Simulation summary

We ran r²SCAN on tetragonal V2ZrHfSi2 (I4mm, #107) and found that its theoretical energy gap is 0.00 eV.